a-InGaZnO (In:Ga:Zn = 2:1:1), Ga atom (bonded to 4 O; 3.86 Å from the defect) at an O vacancy (charge 0; the missing O was bonded to 1 In, 1 Ga and 1 Zn; nearest metals Zn at 1.5 Å, Ga at 1.7 Å, In at 2.1 Å, Ga at 2.9 Å and Zn at 3.5 Å) | LAK on r2SCAN geometries (remark: such values missed their lab check; a learned potential made the glass; the sign means little, as η is near 1) | quadrupole coupling C_Q of ⁷¹Ga: 19.4 MHz
near-interface N-Ga3 dangling bond for Al2O3 on Al0.25Ga0.75N(0001), Al0.25Ga0.75N side, 1.2 Å from interface 2 (N-polar (000-1) Al0.25Ga0.75N/Al2O3), E_F = 0 at the VBM of Al0.25Ga0.75N, molecular H2 reservoir | HSE (remark: one site in one model; not checked against measurements) | formation energy from the H-passivated site (charge 0): 2.55 eV | formation energy from the H-passivated site (charge -1): 4.08 eV
amorphous indium-zinc oxide (1:2 In:Zn), O atom (neighbours In at 2.11 Å (which has 5 O), In at 2.14 Å (6 O), In at 2.14 Å (6 O), In at 2.27 Å (5 O)), defect-free, melt-quenched sample 2 | HSE06 ΔSCF on r2SCAN geometries (remark: not checked against measurements; a learned potential made the glass) | core-level O 1s binding-energy shift (relative to its element's mean in the defect-free film): 0.18 eV
tantalum disilicide (TaSi2) (No. 180), F_i, another low-energy site, F with 2 Si and 1 Ta neighbors, 1.16 Å from the nearest ideal Si lattice position | r²SCAN | Bader charge of F: -1.02 e | Bader volume of F: 8.5 Å³
low-density amorphous InGaZnO4 (5.53 g/cm³), O atom (neighbours Zn at 2.01 Å (which has 4 O), Zn at 2.10 Å (4 O), In at 2.13 Å (4 O), In at 2.28 Å (6 O); 2.85 Å from the defect) at an O vacancy (charge 0; the missing O was bonded to 1 In, 1 Ga and 2 Zn; nearest metals Ga at 1.6 Å, Zn at 1.8 Å, In at 2.2 Å, Zn at 2.6 Å and Ga at 3.5 Å) | LAK ΔSCF on r2SCAN geometries (remark: not checked against measurements; a learned potential made the glass) | core-level O 1s binding-energy shift (relative to its element's mean in the defect-free film): 0.13 eV
clean Co(0001), C atom (in CO; bonded to O, and to 3 Co of the surface) of reacted Mo(CO)6 (split into C5MoO5 (on Co) and CO (on Co)), at a coverage of 1.19/nm² | PBEsol ΔSCF on r2SCAN+rVV10 geometries (remark: not checked against measurements; other products may be lower) | core-level C 1s binding-energy shift (relative to C bonded to O and Mo in gaseous hexacarbonylmolybdenum, after adding the adsorbate-free surface's work function): -2.98 eV
the gas-phase reaction GaMe3 + H2O → GaMe2(OH) + CH4 | r2SCAN-D4//PBE0-D3(BJ) (remark: not checked against measurements; the barrier from the reactants' complex may be much higher) | activation enthalpy at 298 K (one step, from separated reactants): 25.8 kJ/mol
defect of charge +2 consisting of holes self-trapped as a peroxide in an amorphous oxide of indium, gallium and zinc in the atomic ratio 2:1:2, on atoms within a few Å of an O site at the top of the valence band, originally bonded to In at 2.06 Å, In at 2.08 Å, Zn at 2.09 Å, Zn at 2.20 Å | DD-PBE0 (remark: a learned potential made the glass; not checked against measurements, and a related check on crystals missed; a single hole may be bound too weakly; one site in one model; a lower form of another sort isn't counted) | effective correlation energy U: -0.53 eV
CHNH* → HCN* + H* on the Si-terminated C54-TiSi2(111) surface | RPBE//rev-vdW-DF2 | activation barrier from the adsorbed reactant: 1.21 eV
otherwise H-covered Si(001)-2×1 with rebonded SB steps, reaction SiHCl3(g) → SiCl3* + H* (dissociative adsorption) at two neighbouring rebonded atoms at a step's foot (bare Si and bare Si), 4.73 nm² cell | HSE06-D3(BJ)//r2SCAN+rVV10 (remark: not checked against measurements) | adsorption energy before reaction (negative if bound): -0.55 eV | reaction energy (from the separated reactants to the product): -2.94 eV
pyrite-type platinum diphosphide | r2SCAN+rVV10//rev-vdW-DF2 (remark: not checked against measurements) | energy of formation (from solid Pt and black phosphorus): -0.80 eV/atom
substitution step from [TaO(OH)3(H2O)2] + HNO2 to [Ta(NO2)(OH)4(H2O)] + H2O in water, ligand, in any protonation state: nitrite | ωB97M-V/SMD//B3LYP-D4 with 12 explicit outer waters plus a DLPNO-CCSD(T) correction found without them (remark: not checked against measurements, and ωB97M-V/SMD's mean absolute error on binding constants is 1.8 log units) | log10 of the equilibrium constant at 25 °C: -1.4